First-principles data

formula  symmetry  theory  formation energy [eV/atom]
MoPt3  R-3m  RPA@r2SCAN  -0.2
Al2OTe2  #44  PBEsol  -1.1